Simulation summary

formula  space group  method  excess of the least direct gap over the band gap by DD-r2SCANH [eV]
Te2O5  P21  DD-r2SCANH with spin-orbit coupling  0.26
ordered CdSe0.8S0.2  P3m1  DD-r2SCANH with spin-orbit coupling  0.00